- wurtzite AlN (P63mc), Ti on Al's site next to interstitial H, charge -1, spin 1/2, about Cs symmetry, nucleus: N with 3 Al at 1.85 to 1.87 Å and 1 Ti at 2.09 Å, 2.09 Å from the atom with the most spin: r²SCAN on HSE06 geometries (remark: in a test radical the isotropic part was over 25% off the all-electron value) ¹⁴N isotropic hyperfine coupling constant -1.10 MHz, axial part b of the ¹⁴N hyperfine interaction (A∥ = a_iso + 2b) 0.98 MHz
- hexagonal BN, silicon-aluminum pair (Si(B)–Al(B)), at the measured lattice, charge 0, spin 1/2, about C1 symmetry, nucleus: N with 2 B at 1.42 to 1.44 Å and 1 Si at 1.70 Å, 1.7 Å from the atom with the most spin: HSE ¹⁴N isotropic hyperfine coupling constant 20.7 MHz, axial part b of the ¹⁴N hyperfine interaction (A∥ = a_iso + 2b) 2.74 MHz, C_Q(¹⁴N) -1.00 MHz, quadrupole asymmetry parameter 0.08, spin-up minus spin-down electron count in the atom's Voronoi cell 0.051 electrons, s-orbital spin population in the atom's PAW sphere 0.007 electrons